With DFT-PBEsol, we obtain for the point defect Sb_As× in Na₂Zn₂AsSb (P4mm) (calculated in a cell of 24 atoms) a mean radial shift ⟨Δr⟩ of the defect's first neighbours (negative if inward) of 0.047 Å and a largest atomic shift in the host crystal of 0.163 Å.
With vdW-DF-cx, we obtain for an ordered Hf₀.₅Ti₀.₅O₂(010) slab (P2₁2₁2) (5.1 Å thick film) a calculated bandgap of 2.99 eV. When Hf0.5Ti0.5O2 (orthorhombic, Pbcn) is measured, the optical gap is 3.42 eV (nanostructure, nanocrystalline sputtered film, allowed indirect transition, optical transmission).
With PET-OMat-S (machine-learned potential), we obtain for a two-dimensional (2D) nanosheet of 1T-TaS₂ (1L nanosheet) (remark: doubtful: it includes the strain energy of another functional's geometry) a heat of formation of -1.04 eV per atom.
With DFT-HSE06, we obtain for a chalcostibite CuSbS₂(100) slab (Pnma) (9.0 Å thick film) an ionization energy of 5.63 eV. In the lab, CuSbS2 (Pnma) shows an ionisation energy of 4.98 eV (thermally treated, after in vacuo surface cleaning, residual Na and oxide, XPS).
With PBE0@PBE, we obtain for a Ga₃PAsSb(010) slab (Cm) (4.1 Å thick film) a calculated minimum direct energy gap of 2.993 eV.
Calculations on a Fe₅Co₂Ni₃(110) slab (P2/m) (4.3 Å thick film) with DFT-PBEsol yield a surface formation energy of 2.61 J/m2.
Calculations on Sr₂HfZrO₆ (P2₁/c) with MACE-MPA-0 (machine-learned potential) yield an incompressibility of 152 GPa.
Calculations on a cotunnite-type ZrO₂(001) slab (Pnma) (6.5 Å thick film) with DFT-PBEsol yield an ionization energy of 6.68 eV.
With DFT-PBE, we obtain for a theta-Al₂Cu(100) slab (I4/mcm) (6.1 Å thick film) (remark: doubtful) a DOS within ~0.2 eV of E_F of 0.421 states/eV per atom.
Calculations on the point defect F_O (2-fold site) in HfSnGe₂O₈ (I4̄) (12.5% F substitution) with DFT-PBEsol yield a unit cell dimension a of 4.935 Å, a c-axis length of 10.94 Å, an avg. dopant–NN distance of 2.079 Å and a relative change in volume per atom of 7.178 %.
With BLYP, we obtain for the point defect v_Ir× in TiIrO₄ (Cmmm) (supercell size: 24 atoms, reference: pure elements) (remark: doubtful: it includes the strain energy of another functional's geometry) a ΔE_f of 3.41 eV.
With EAM (force field), we obtain for the (110) surface of FeNi2 (I4/mmm) (5.3 Å film) a surface formation energy of 1.76 J/m2.